Relaxed structures from a DFT study of CHCHCHCHC adsorbed on Si-terminated HfSi(210) (axes b < c < a)

They can include metastable forms and reference structures, such as a clean host or a free molecule. Learned potentials proposed many of the starting structures, and made any amorphous part.

A slab (C5H4Hf24Si24), relaxed in rev-vdW-DF2 with the first 20 atoms held:
57
Lattice="11.48 0 0 -4.7718 9.3161 0 0 0 22.5" pbc="T T F"
Si 0.788 1.233 6
Si 4.815 4.577 6
Si -1.598 5.891 6
Si 2.429 9.235 6
Hf 9.566 1.217 6.156
Hf 3.223 2.393 6.156
Hf 7.18 5.875 6.156
Hf 0.837 7.051 6.156
Hf 6.514 2.595 6.669
Hf 0.172 3.771 6.669
Hf 4.129 7.253 6.669
Hf -2.214 8.428 6.669
Si 4.923 0.411 6.825
Si 8.95 3.754 6.825
Si 2.537 5.069 6.825
Si 6.564 8.412 6.825
Si 2.329 3.303 8.543
Si 7.395 4.618 8.543
Si -0.057 7.961 8.543
Si 5.009 9.276 8.543
Hf 4.689 4.625 8.738
Hf 2.303 9.289 8.743
Hf 0.736 1.104 8.759
Hf -1.656 5.769 8.751
Hf 4.027 1.335 9.242
Hf 9.178 2.482 9.235
Hf 1.646 5.998 9.232
Hf 6.797 7.141 9.24
Si 4.066 7.192 9.338
Si -2.315 8.423 9.341
Si 6.442 2.533 9.364
Si 0.078 3.775 9.368
Hf 2.279 3.356 11.179
Hf -0.152 8.022 11.177
Si 2.548 7.952 11.247
Hf 4.967 9.18 11.239
Si -0.033 2.08 11.286
Si 4.932 3.329 11.31
Hf 7.378 4.487 11.28
Si -2.558 6.792 11.256
Hf 1.606 0.081 11.633
Hf 4.357 5.911 11.605
Hf 6.749 1.24 11.687
Hf -0.797 4.8 11.717
Si 9.205 2.526 11.932
Si 3.989 1.216 12.08
Si 1.644 5.863 12.071
Si 6.646 7.217 12.058
C 9.072 4.16 12.971
C 8.703 1.112 13.076
H 9.339 0.292 13.493
C 7.897 4.061 13.745
C 7.587 1.521 13.9
C 7.147 2.863 14.023
H 7.593 4.935 14.337
H 7.08 0.773 14.524
H 6.225 3.006 14.596

A slab (C5H4Hf24Si24), relaxed in rev-vdW-DF2 with the first 20 atoms held:
57
Lattice="11.48 0 0 -4.7718 9.3161 0 0 0 22.5" pbc="T T F"
Si 0.788 1.233 6
Si 4.815 4.577 6
Si -1.598 5.891 6
Si 2.429 9.235 6
Hf 9.566 1.217 6.156
Hf 3.223 2.393 6.156
Hf 7.18 5.875 6.156
Hf 0.837 7.051 6.156
Hf 6.514 2.595 6.669
Hf 0.172 3.771 6.669
Hf 4.129 7.253 6.669
Hf -2.214 8.428 6.669
Si 4.923 0.411 6.825
Si 8.95 3.754 6.825
Si 2.537 5.069 6.825
Si 6.564 8.412 6.825
Si 2.329 3.303 8.543
Si 7.395 4.618 8.543
Si -0.057 7.961 8.543
Si 5.009 9.276 8.543
Hf 0.763 1.095 8.733
Hf 4.69 4.614 8.727
Hf -1.653 5.758 8.767
Hf 2.301 9.284 8.76
Hf 4.028 1.337 9.226
Hf 1.633 5.987 9.239
Hf 6.796 7.146 9.241
Hf 9.181 2.507 9.326
Si 4.052 7.184 9.323
Si 6.463 2.523 9.415
Si 0.077 3.743 9.35
Si -2.301 8.406 9.353
Si -0.123 2.081 11.236
Hf 2.227 3.346 11.173
Si 4.865 3.336 11.22
Hf 7.297 4.538 11.232
Hf -0.164 7.996 11.189
Hf 5.01 9.17 11.228
Si 2.537 7.951 11.268
Si -2.542 6.722 11.363
Hf 1.602 0.088 11.618
Hf -0.794 4.719 11.629
Hf 4.343 5.912 11.58
Hf 6.729 1.304 11.851
Si 3.969 1.212 12.056
Si 1.601 5.849 12.056
Si 6.648 7.197 12.056
Si 9.043 2.83 12.592
C 8.86 0.989 12.871
C 7.302 3.292 13.252
H 6.925 4.352 13.356
C 7.963 0.422 13.822
C 6.522 2.43 14.069
H 3.295 8.679 14.084
C 6.841 1.084 14.365
H 5.599 2.832 14.502
H 6.154 0.522 15.001

A slab (C5H4Hf24Si24), relaxed in rev-vdW-DF2 with the first 20 atoms held:
57
Lattice="11.48 0 0 -4.7718 9.3161 0 0 0 22.5" pbc="T T F"
Si 0.788 1.233 6
Si 4.815 4.577 6
Si -1.598 5.891 6
Si 2.429 9.235 6
Hf 9.566 1.217 6.156
Hf 3.223 2.393 6.156
Hf 7.18 5.875 6.156
Hf 0.837 7.051 6.156
Hf 6.514 2.595 6.669
Hf 0.172 3.771 6.669
Hf 4.129 7.253 6.669
Hf -2.214 8.428 6.669
Si 4.923 0.411 6.825
Si 8.95 3.754 6.825
Si 2.537 5.069 6.825
Si 6.564 8.412 6.825
Si 2.329 3.303 8.543
Si 7.395 4.618 8.543
Si -0.057 7.961 8.543
Si 5.009 9.276 8.543
Hf 4.684 4.636 8.718
Hf -1.631 5.761 8.733
Hf 2.288 9.27 8.744
Hf 0.738 1.103 8.755
Hf 9.175 2.48 9.244
Hf 1.642 5.985 9.221
Hf 6.794 7.148 9.241
Hf 4.044 1.331 9.336
Si 0.076 3.747 9.342
Si 4.058 7.184 9.341
Si 6.455 2.523 9.365
Si -2.3 8.417 9.378
Hf 2.227 3.337 11.173
Si 4.961 3.396 11.155
Hf 7.372 4.525 11.177
Si -2.572 6.688 11.236
Hf 4.987 9.175 11.193
Si 2.595 7.941 11.259
Hf -0.161 8.043 11.313
Si -0.167 2.081 11.36
Hf -0.804 4.737 11.604
Hf 4.343 5.894 11.602
Hf 1.581 0.05 11.693
Hf 6.689 1.224 11.689
Si 1.61 5.815 12.021
Si 9.026 2.528 12.062
Si 6.639 7.173 12.059
Si 3.891 1.371 12.228
C -1.54 8.961 12.976
C 5.205 1.796 13.53
C -0.559 8.249 13.688
H 5.311 2.802 13.941
C 0.796 8.68 13.881
C 5.939 0.74 14.07
H -0.821 7.286 14.15
H 1.485 7.937 14.291
H 6.775 0.934 14.753

A slab (C5H4Hf24Si24), relaxed in rev-vdW-DF2 with the first 20 atoms held:
57
Lattice="11.48 0 0 -4.7718 9.3161 0 0 0 22.5" pbc="T T F"
Si 0.788 1.233 6
Si 4.815 4.577 6
Si -1.598 5.891 6
Si 2.429 9.235 6
Hf 9.566 1.217 6.156
Hf 3.223 2.393 6.156
Hf 7.18 5.875 6.156
Hf 0.837 7.051 6.156
Hf 6.514 2.595 6.669
Hf 0.172 3.771 6.669
Hf 4.129 7.253 6.669
Hf -2.214 8.428 6.669
Si 4.923 0.411 6.825
Si 8.95 3.754 6.825
Si 2.537 5.069 6.825
Si 6.564 8.412 6.825
Si 2.329 3.303 8.543
Si 7.395 4.618 8.543
Si -0.057 7.961 8.543
Si 5.009 9.276 8.543
Hf 0.749 1.103 8.738
Hf 4.68 4.611 8.753
Hf -1.635 5.761 8.75
Hf 2.292 9.279 8.754
Hf 4.021 1.348 9.229
Hf 9.176 2.487 9.247
Hf 1.649 5.99 9.234
Hf 6.793 7.145 9.237
Si 6.448 2.519 9.343
Si 4.07 7.185 9.348
Si -2.305 8.412 9.338
Si 0.078 3.751 9.362
Hf 7.385 4.505 11.189
Si -2.577 6.734 11.242
Hf 5.027 9.2 11.183
Si -0.14 2.049 11.295
Si 4.982 3.277 11.255
Hf 2.234 3.375 11.257
Hf -0.167 8.011 11.32
Si 2.636 8.076 11.265
Hf 1.604 0.077 11.617
Hf 6.752 1.269 11.634
Hf 4.37 5.862 11.628
Hf -0.77 4.726 11.707
Si 1.641 6.024 11.918
Si 3.99 1.217 12.071
Si 9.066 2.519 12.085
Si 6.655 7.2 12.06
C 0.097 6.552 12.91
C 2.727 4.945 13.059
H 3.68 5.177 13.62
C 1.832 4.083 13.785
C -0.242 5.576 13.887
C 0.461 4.366 14.116
H 2.286 3.275 14.374
H -1.165 5.709 14.47
H -0.019 3.636 14.773
